DFT results

Formula  Space group  Case  Theory  Remark  Result
clean Ru(0001)  -  reaction HfCp(NMe2)3 → Hf(C5H5)(NMe2)2* + NMe2* (HfCp(NMe2)3 = (cyclopentadienyl)tris(dimethylamido)hafnium) at a full inhibitor layer of butanal (bound by butanal → C4H7O* + ½ H2; 3.8 per nm²), lateral cell area 1.57 nm², under 10 Pa of gas  transition-state theory on r2SCAN+rVV10  not checked against measurements; an unconfirmed saddle; the product can fall back, so it assumes a further step that takes 1 s; with estimated vibrations  log10(r_net / s⁻¹) per site at 150 °C, competing reactions neglected -30.5; log10(r_net / s⁻¹) per site at 250 °C, competing reactions neglected -28.6; log10(r_net / s⁻¹) per site at 350 °C, competing reactions neglected -27.3
[Co(C₂H₈N₂)(H₂O)₄]2+ in water  -  octahedral, quartet, ligand bound by 2 amine N; ligand, in any protonation state: ethylenediamine  ωB97M-V/SMD//B3LYP-D4 with 12 explicit outer waters  -  total intrinsic atomic orbital (IAO) charge on the outer waters 0.43 e
gaseous bis(N,N'-diisopropylacetamidinato)magnesium (Mg(iPr-amd)2)  -  N atom (bonded to 2 C and Mg; one of 4 alike), single molecule in vacuum  r2SCAN ΔSCF on r2SCAN+rVV10 geometries  its lab check passed, but lacked some of these elements  N 1s core ionization energy (vacuum-level reference, calibrated using one measured peak) 402.61 eV; N 1s binding energy shift relative to N bonded to 3 H in gas-phase NH₃ -2.91 eV; initial-state N 1s chemical shift referenced to N bonded to 3 H atoms in the free NH₃ molecule -0.68 eV; final-state contribution to the N 1s core-level shift relative to N bonded to 3 H in gas-phase NH₃ -2.23 eV
amorphous In-Ga-Zn oxide (In:Ga:Zn = 4:2:3)  -  Zn atom (bonded to 4 O at 1.89 to 2.12 Å), defect-free, quenched sample 3  r2SCAN with semicore states  such values missed their lab check; a learned potential made the glass  C_Q (e²qQ/h) of ⁶⁷Zn -27.3 MHz
GeSi3  P-4m2  S on Ge's site, an ordered alloy  DFT (r2SCAN)  -  unpaired-electron count n_unp at a net charge of +2 0.0; unpaired-electron count n_unp at a net charge of +1 1; unpaired-electron count n_unp at a net charge of 0 0.0; on-site magnetic moment of S in the +1 charge state, integrated over the PAW sphere 0.03 μ_B
bare Al₂O₃(0001) (α phase)  -  reaction SiMe3Cl → SiMe3* + Cl* (dissociative adsorption), surface supercell of 1.37 nm²  rev-vdW-DF2//r2SCAN+rVV10  not checked against measurements  E_ads of the unreacted molecule (negative = bound) -1.00 eV; energy change on going from the separated reactants to the product -1.56 eV; energy change from the separated reactants to the product, at the best site located -1.85 eV
near-interface Ge dangling bond with two Si and one Ge back-bonds at SiO₂ on strain-relaxed Si₀.₇₅Ge₀.₂₅(001)  -  at a depth of 1.4 Å in the Si₀.₇₅Ge₀.₂₅ from interface 1  DFT (r2SCAN)  one site in one model; the same calculation in HSE06 failed its lab check on Si and SiC  effective correlation energy U for defect charge q = 0 0.65 eV
interstitial H in a stack of monoclinic HfO2(010) between W(110) electrodes with 5.6 more O per nm²  -  embedded 3.3 Å in the electrode at interface 1, 9.4×10¹³ cm⁻²  DFT (r2SCAN)  one site in one model; not checked against measurements  E_f(E_F,electrode) relative to molecular H₂ 0.80 eV
otherwise H-covered Si(001)-2×1  -  reaction SiHCl3(g) → SiCl3* + H* (dissociative adsorption) at the two atoms of one dimer (bare Si and bare Si), 2.36 nm² cell  rev-vdW-DF2//r2SCAN+rVV10  r2SCAN+rVV10 missed its lab check on barriers  E_a (relative to the adsorbed state) 0.36 eV; ΔE‡ measured from the infinitely separated reactants -0.01 eV; reverse barrier 2.38 eV; overall barrier height, largest energy difference between any state and a later, higher one 0.36 eV
α-cristobalite SiO₂(101) with 4.9 Q³ silanols/nm²  -  N atom (in C9H24HfN3; bonded to 2 C and Hf; one of 3 alike) of the adsorbed product of the step O-H* + Hf(NEtMe)4 → O-Hf(NEtMe)3* + HNEtMe, surface concentration Γ = 0.61 nm⁻²  HSE06 ΔSCF on r2SCAN+rVV10 geometries  not checked against measurements; the product may have lower forms  ΔBE(N 1s) relative to N bonded to 2 C and 1 Hf in Hf(NEtMe)4(g) 0.17 eV
C_Al defect 2.1 Å beneath the Al/Co-terminated (110) surface of CoAl  -  carbon relaxes away from the ideal site  r2SCAN+rVV10 on rescaled rev-vdW-DF2 geometries  the same calculation in rev-vdW-DF2 missed its lab check on pure metals; the slab may have a lower magnetic state  C-on-Al formation energy E_form (chemical potentials: gas-phase CH₄ − 2 H₂ for C, elemental solid for Al) 4.47 eV; seg. energy (ref. like site at depth 4.1 Å, negative favors this site) -1.04 eV
InGaZnO₄  P2/m, no. 10  N_O, Ga and Zn ordered in rows, charge +4, C1 symmetry, local vibrational mode: the 2nd highest of 3 found about its light atoms, an asymmetric O-N-O stretch  RPBE at r2SCAN's lattice  its lab check passed, but had no case like this; further local modes may be missing  harmonic frequency 896 cm^-1
a Si dangling bond (backed by two Ge and one Si) near the interface of HfO2/SiO2 on Si0.75Ge0.25(001) strained to Si  -  0.6 Å into the Si0.75Ge0.25 from interface 4, the lower (001) face of Si0.75Ge0.25 against SiO2, total charge 0, reaction: Si-H + HF → Si-F + H2  r2SCAN+rVV10  one path at one site in one model; not checked against measurements  energy barrier from the initial state to the transition state 1.64 eV
Cl occupying Al sites at a symmetric tilt boundary in CsCl-type NiAl (Σ = 5, boundary plane (210), tilt axis [001])  -  with 1.36 solute atoms per square nanometre  r2SCAN + Landauer transport  this method missed its lab check on pure metals' clean boundaries; may not be converged  ΔRA relative to the clean boundary 0.095 fΩ m²; area-normalized resistance 0.912 fΩ m²; mean electron reflectivity 48.1 %; Landauer–Büttiker conductance per unit area 0.5277 ×10¹⁵ S/m²
single V atom on free-standing graphene with a 3-atom vacancy cluster (trivacancy)  -  -  rev-vdW-DF2 on r2SCAN+rVV10 geometries  the same calculation in r2SCAN+rVV10 missed its lab check  binding strength at the deepest site, measured from the isolated atom (positive if bound) 7.71 eV; energy at the global minimum site vs. adatom on the pristine sheet -6.44 eV
gaseous BHI  -  name: hydridoiodoboron  binary-encounter-Bethe (BEB) theory on Hartree-Fock orbitals with an ωB97M-V threshold  not checked against measurements  Maxwellian EII rate coefficient at kT_e = 2 eV 4.6e-16 m³/s; Maxwellian EII rate coefficient at kT_e = 3 eV 3e-15 m³/s; Maxwellian EII rate coefficient at kT_e = 5 eV 1.6e-14 m³/s; Maxwellian EII rate coefficient at kT_e = 10 eV 6.9e-14 m³/s
diamond (C)  -  Mo_C, 1×10^20 uncharged defects per cm³, each with 2 unpaired electrons  PBEsol (partly with r2SCAN force constants) + T-matrix and Boltzmann transport  the same calculation in r2SCAN missed its lab check; leaves out scattering by the defect's spin or reorientation; from a small supercell, whose images affect the defect strongly  ⟨τ_ph-def⁻¹⟩ at 4 THz (IFC perturbation only) 0.80 ns⁻¹; ⟨τ_ph-def⁻¹⟩ at 6 THz (IFC perturbation only) 4.9 ns⁻¹; ⟨τ_ph-def⁻¹⟩ at 8 THz (IFC perturbation only) 25 ns⁻¹; ⟨τ_ph-def⁻¹⟩ at 12 THz (IFC perturbation only) 280 ns⁻¹; ⟨τ_ph-def⁻¹⟩ at 16 THz (IFC perturbation only) 180 ns⁻¹; ⟨τ_ph-def⁻¹⟩ at 24 THz (IFC perturbation only) 110 ns⁻¹
(Sc, Nb) co-doped SrTiO₃ perovskite (1 Sc and 1 Nb on Ti sites per 8 f.u.)  -  single-domain Cm phase, lowest-energy configuration sampled, clamped at its stress-free lattice, 0 K, pseudocubic axes ordered a ≤ b ≤ c  DFT (LDA)  the same calculation in r2SCAN+rVV10 missed its lab check; functionals give different space groups; the cell is polar, so this may be a frozen ferroelectric's response; omits the quantum motion that keeps real SrTiO3 non-polar  ΔD/(ε_0 ΔE) along b between E = ±1 MV/cm 169; change in b-axis polarization from 0 to 1 MV/cm, for the stiffer sign of the field 14.28 μC cm⁻²; stored energy density at 1 MV/cm along the b axis for the stiffer field polarity 4.89 J/cm³; b-axis polarization induced by a 1 MV/cm field of the softer polarity 15.39 μC cm⁻²; stored energy density at 1 MV/cm along the b axis for the softer field polarity 4.96 J/cm³
amorphous HfO₂ on an amorphous Al₂O₃ substrate  -  Hf atom (bonded to 6 O at 1.99 to 2.71 Å; 3.6 Å from the defect's centre; 0.7 Å into the amorphous HfO2 from the interface) at an O vacancy (charge +2; 4.1 Å into the amorphous HfO2 from the interface) in a stack  r2SCAN ΔSCF on HSE06 geometries  atoms' shifts narrowly missed their lab check; one small model of the interface; the frozen core made Hf's shifts 21% too large in test molecules  Hf 4f binding energy shift relative to the average inside the defect-free amorphous HfO₂ 0.92 eV
gaseous YCl3(NCMe)  -  name: (acetonitrile)trichloroyttrium  binary-encounter-Bethe (BEB) theory on Hartree-Fock orbitals with an ωB97M-V threshold  not checked against measurements; Hartree-Fock's electronic state may differ from DFT's  total electron ionization cross section at 100 eV 18.5 Å²; total electron ionization cross section at 200 eV 14.5 Å²; total electron ionization cross section at 500 eV 8.41 Å²; total electron ionization cross section at 1000 eV 5.08 Å²
r-TiO₂ (rutile phase)  -  (101) film strained 50% of the way to the lattice of RhO2, space group P21/c, the ideal rutile cell's axes  r2SCAN+rVV10  not checked against measurements  lattice parameter a 4.593 Å; b-axis length 4.528 Å; unit-cell edge length c 2.956 Å; unit-cell volume per formula unit (V/Z) 30.74 Å³; maximum angular distortion of the unit cell from 90° 0.5 °
a-WO₃ with 4.1 OH/nm² (W native oxide model)  -  reaction butanal → butanal* (bound by its C and its O), supercell area of 1.46 nm²  optB88-vdW//r2SCAN+rVV10  r2SCAN+rVV10 missed its lab check on barriers; a higher saddle may lie on the way; an unconfirmed saddle; one patch of a glass that a learned potential made  activation energy E_a referenced to the adsorbed state 1.04 eV; transition-state level, with the zero of energy at the separated reactants -0.14 eV
cubic In₂O₃  -  Mo_In, global-minimum configuration found for each charge state  hybrid DFT (HSE06)  not checked against measurements  triple donor level (3+/2+) above E_v 1.59 eV
the reaction H2O* + Br* → HBr* + OH* on Mo(111)  -  -  r2SCAN+rVV10//rev-vdW-DF2  not checked against measurements  ΔE_r (each adsorbed species calculated separately) 1.58 eV